A neutral vacancy on the tantalum sublattice in ScZrTaO6 [#102] (simulation box of 36 atoms) was studied in r2SCAN+rVV10, where its net spin magnetisation per cell equals 5 μ_B and its largest atomic spin magnetic moment equals 1.111 μ_B.

Bi2SiO5 [#36] was studied in evGW@r2SCAN, where its theoretical band-gap energy equals 4.33 eV.

Within HISS, a (110) film of ScAuAg (about 7 Å thick, with Cu for the outermost Ag) is found to have a N(E) within ~0.2 eV of EF of 0.488 states/eV per atom.

a (10-10)-oriented Sc3Ir2In3 surface [#189] (thickness t = 6.4 Å) was studied in HISS (remark: doubtful: it includes the strain energy of another functional's geometry), where its specific surface energy equals 1.71 J m-2.

A germanium-for-arsenic substitution in Sc8CAs3S3 [#166] (1 out of 6) was studied in DFT (PBEsol), where its energy of substitution equals 1.32 eV.

Within DFT (r2SCAN), a neutral copper interstitial in CsB3H3 [#225] (28-site supercell, all Δμ = 0 relative to the elemental phases) is found to have a formation energy of 3.98 eV.

Within HLE16, a (100)-oriented CuNb2O6 surface [#2] (thickness t = 3.6 Å) (remark: not the ground state) is found to have a magnetization M of 0.11 μB/atom.

La substituting for Sr in Sr2TiRuO6 [Fm-3m] (1 in 8) was studied in HISS, where its N(E) within ~0.4 eV of EF equals 0.052 states/eV per atom, its spin polarization P close to the Fermi level equals -100 %, its net spin magnetisation per cell equals 7 μ_B and its largest atomic spin magnetic moment equals 1.208 μ_B.

Within AM05, a (010)-oriented La2NiAu2 surface [#12] (thickness t = 4.0 Å) (remark: doubtful: it includes the strain energy of another functional's geometry) is found to have a specific surface energy of 1.29 J m-2.

Within r2SCAN+D3(BJ)-ATM, Fr2ThI6 [P-3m1] is found to have a formation energy from the elements of -1.87 eV atom⁻¹.

NaBa3Ru2O9 [#164] was studied in DFT (r2SCAN), where its N(E) within ~0.4 eV of EF equals 0.626 states/eV per atom.

A neutral La vacancy in MgLa2Si2 [P4/mbm] (30-atom cell) was studied in AM05, where its N(E) within ~0.4 eV of EF equals 0.570 states/eV per atom.

A slab model of the (11-20) surface of Ag5Al (roughly 9 Å in thickness, a {110} face of the cubic parent, outermost silver substituted with palladium) was studied in HISS, where its N(E) within ~0.2 eV of EF equals 0.283 states/eV per atom.

Within DFT (r2SCAN), a rhenium-for-tin substitution in NaCl-type SnSe (1 out of 16) is found to have an a of 5.976 Å, a mean distance between the dopant and its 6 nearest neighbours of 2.606 Å and a change in cell volume per atom of -2.299 %.

Within PET-MAD-S 1.6 (machine-learned potential), ScPtAgIn [#216] is found to have a polycrystalline shear modulus in the Voigt-Reuss-Hill approximation of 32.50 GPa, an aggregate Young's modulus Y (VRH) of 89.38 GPa, a stiffness matrix element C11 of 135.4 GPa, a stiffness matrix element C12 of 111.0 GPa, a stiffness matrix element C44 of 61.17 GPa and a polycrystalline Poisson's ratio ν (Hill average) of 0.375.

a (10-10)-oriented TaReSi surface [#189] (thickness t = 5.9 Å) was studied in MS1, where its work function Φ equals 4.55 eV.